r2SCAN+rVV10 predicts that Pb₂AcPaS₆ [R3] has a shortest Pa–S bond length of 2.64 angstrom, a shortest Pb–S bond length of 2.89 angstrom and a shortest Ac–S bond length of 2.92 angstrom.
DFT-r2SCAN gives ZrBeSi [P6₃/mmc] a shortest Be–Si bond length of 2.15 angstrom and a shortest Zr–Si bond length of 2.81 angstrom.
DFT-r2SCAN predicts that Au₃In₂Sn [P2₁/m] has a shortest Au–In bond length of 2.81 angstrom and a shortest Au–Sn bond length of 2.82 angstrom.
DFT-r2SCAN gives Nb6IrAl [Pm-3] a NN Nb–Nb separation of 2.54 angstrom, a shortest Nb–Ir bond length of 2.88 angstrom and a shortest Nb–Al bond length of 2.89 angstrom.
r2SCAN+rVV10 predicts that Ca3Sc2Bi4 [C2/m] has a shortest Sc–Bi bond length of 2.91 angstrom and a shortest Ca–Bi bond length of 3.15 angstrom.
DFT-r2SCAN gives Rb2MnSc2S6 [C2/m] a shortest Mn–S bond length of 2.40 angstrom, a shortest Sc–S bond length of 2.58 angstrom and a shortest Rb–S bond length of 3.27 angstrom.
r2SCAN+U+rVV10 predicts that TlCdMnBr₅ [C2/c] has a shortest Mn–Br bond length of 2.50 angstrom, a shortest Cd–Br bond length of 2.66 angstrom and a shortest Tl–Br bond length of 3.26 angstrom.
r2SCAN+rVV10 predicts that claudetite I (As₂O₃) has a shortest As–O bond length of 1.78 angstrom.
r2SCAN+rVV10 predicts that SrCaCuSb₂ [Cmc2₁] has a shortest Cu–Sb bond length of 2.65 angstrom, a shortest Ca–Cu bond length of 3.06 angstrom and a shortest Sr–Sb bond length of 3.29 angstrom.
r2SCAN+rVV10 predicts that Mg₅Al₂Sb₆ [Pbam] has a shortest Al–Sb bond length of 2.66 angstrom and a shortest Mg–Sb bond length of 2.85 angstrom.
DFT-r2SCAN gives La₃Ag₃Au [Imm2] a shortest Ag–Au bond length of 2.74 angstrom, a NN Ag–Ag separation of 2.80 angstrom, a shortest La–Au bond length of 3.16 angstrom and a shortest La–Ag bond length of 3.17 angstrom.
r2SCAN+rVV10 gives Tl3PmSm2S6 [C2/m] a shortest Sm–S bond length of 2.81 angstrom, a shortest Pm–S bond length of 2.82 angstrom and a shortest Tl–S bond length of 3.22 angstrom.
DFT-r2SCAN predicts that HfZrBiP [P6₃mc] has a shortest Hf–P bond length of 2.57 angstrom, a shortest Zr–P bond length of 2.61 angstrom and a shortest Hf–Bi bond length of 3.01 angstrom.
DFT-r2SCAN predicts that Ir₂SnP [P2₁/c] has a shortest Ir–P bond length of 2.25 angstrom and a shortest Ir–Sn bond length of 2.67 angstrom.
DFT-r2SCAN predicts that Sc₂IrPd₃Ge₄ [P4̄m2] has a shortest Pd–Ge bond length of 2.38 angstrom, a shortest Ir–Ge bond length of 2.49 angstrom and a shortest Sc–Ge bond length of 2.96 angstrom.
DFT-r2SCAN gives Hf₂B₃ [Cmcm] a NN B–B separation of 1.82 angstrom and a shortest Hf–B bond length of 2.50 angstrom.
r2SCAN+rVV10 gives Cs₂AgBiI₆ [Fm3̄m] a shortest Ag–I bond length of 2.95 angstrom, a shortest Bi–I bond length of 3.05 angstrom and a shortest Cs–I bond length of 4.25 angstrom.
DFT-r2SCAN predicts that Ag₂HfF₈ [P3̄m1] has a shortest Hf–F bond length of 2.00 angstrom and a shortest Ag–F bond length of 2.08 angstrom.
DFT-r2SCAN predicts that Bi₂MgRuO₆ [P2₁/c] has a shortest Ru–O bond length of 1.95 angstrom, a shortest Mg–O bond length of 2.08 angstrom and a shortest Bi–O bond length of 2.28 angstrom.
r2SCAN+rVV10 gives Rb₂NaBi [P6₃/mmc] a shortest Na–Bi bond length of 3.34 angstrom and a NN Rb–Rb separation of 3.86 angstrom.
DFT-r2SCAN gives Sr₂CeZrO₆ [P2₁/c] a shortest Zr–O bond length of 2.11 angstrom, a shortest Ce–O bond length of 2.25 angstrom and a shortest Sr–O bond length of 2.50 angstrom.
DFT-r2SCAN gives Ti₃Cu₄Ga₂ [C2/m] a NN Cu–Cu separation of 2.41 angstrom, a shortest Cu–Ga bond length of 2.43 angstrom and a NN Ti–Ti separation of 2.68 angstrom.
DFT-r2SCAN gives Sr₂Ag₇Ga [P4̄m2] a NN Ag–Ag separation of 2.71 angstrom, a shortest Ag–Ga bond length of 2.72 angstrom and a shortest Sr–Ag bond length of 3.36 angstrom.
DFT-r2SCAN predicts that NbMoS3 [P21/m] has a shortest Mo–S bond length of 2.33 angstrom and a shortest Nb–S bond length of 2.43 angstrom.
DFT-r2SCAN gives La₃Pd₃Cu₂ [Cmcm] a shortest Pd–Cu bond length of 2.55 angstrom and a shortest La–Pd bond length of 3.07 angstrom.
DFT-r2SCAN predicts that BaLaAgO₃ [P2₁/m] has a shortest Ag–O bond length of 2.04 angstrom, a shortest La–O bond length of 2.34 angstrom and a shortest Ba–O bond length of 2.53 angstrom.
DFT-r2SCAN predicts that Gd₄CrOS₆ [Cc] has a shortest Gd–O bond length of 2.27 angstrom, a shortest Cr–S bond length of 2.43 angstrom and a shortest Gd–S bond length of 2.68 angstrom.
DFT-r2SCAN predicts that Ta₂MnRu₃ [P4/mmm] has a shortest Ta–Ru bond length of 2.64 angstrom and a shortest Mn–Ru bond length of 2.72 angstrom.
DFT-r2SCAN gives Pt₈Zn₂Sn [C2/m] a shortest Pt–Zn bond length of 2.63 angstrom and a shortest Pt–Sn bond length of 2.71 angstrom.
DFT-r2SCAN predicts that Ti₈NbMo₂ [C2/m] has a shortest Ti–Mo bond length of 2.58 angstrom and a shortest Ti–Nb bond length of 2.66 angstrom.
DFT-r2SCAN predicts that Ba2Pd [Pnma] has a shortest Ba–Pd bond length of 3.27 angstrom.
r2SCAN+rVV10 predicts that CoVTe₄ [Pmn2₁] has a shortest Co–Te bond length of 2.54 angstrom and a shortest V–Te bond length of 2.57 angstrom.